First-principles data

Calculations on La3AlO6 (space group Cmc2_1, #36) with r2SCAN yield a volume of 15.6 Å³ per atom.

With DD-r²SCANH with spin-orbit coupling, we obtain for ZnAlAsS (space group R3m, #160) an excess of the least direct gap over the band gap by DD-r2SCANH of 0.00 eV.

Calculations on Sr5InAl5 (space group P-6m2, #187) with r2SCAN yield a density of 3.55 g/cm³, an energy above competing phases of -9 meV/atom, a cohesive energy of 3.01 eV/atom and a states at Fermi level of 0.58 per eV per atom.

Calculations on TlBa16Al31O64 (space group P1, #1) with HSE06 yield a theoretical band gap with spin-orbit coupling of 4.68 eV.

With r²SCAN+U, we obtain for MgIn11W12O48 (space group Amm2, #38) (remark: the magnetic order is undecided) a largest atomic moment of 0.45 μB and a magnetisation of 0.01 T.

With HSE06, we obtain for ilmenite-type manganese metastannate a largest atomic moment of 4.22 μB, a magnetisation of 0.00 T and a lead of parallel spins over the best other order of -19 meV per magnetic atom.

With r2SCAN, we obtain for ThNbGe (space group I4/mmm) a formation energy of -0.60 eV per atom.

Calculations on MnZn2Ga (space group P4/mmm, #123) with r2SCAN yield a volume of 14.0 Å³ per atom.

Calculations on Ge2Te2Se (space group Fdd2) with r²SCAN+rVV10 yield a formation energy of -0.12 eV per atom.

Calculations on SrAl2O4 (space group P21/c) with r2SCAN (remark: without LO-TO splitting) yield a highest zone-center phonon frequency of 894 cm⁻¹.

With r²SCAN+rVV10, we obtain for the (101) surface of NaCuZrSe3 (space group Pnma) a surface energy of 0.56 J/m².

Calculations on Hg5I2 (space group C2/m, #12) with r2SCAN yield a volume of 33.4 Å³ per atom.

With r2SCAN, we obtain for a dilute solid solution of copper in Ta2NiSi2 (space group C2/m, #12) a heat of solution of Cu of 0.23 eV, a heat of solution of Cu at saturation of 0.41 eV, a change of volume by one atom of Cu of 1.4 Å³ and an excess of the heat at saturation over that from the element of 0.19 eV.

With r2SCAN, we obtain for interstitial O in Ti7SiN8 (space group Fm-3m) a volume that one added O atom takes up of 13.9 Å³ and a change of the cell's net moment with one O atom added of 0.00 μB.

With r2SCAN, we obtain for layered perovskite NaYTiO4 (space group Pbcm, #57) a volume of 12.4 Å³ per atom.

Calculations on iridium disulphide (space group Pnma, #62) with HSE06 yield a theoretical least direct gap of 1.18 eV. As measured, it has an optical gap of 0.9 eV (298 K).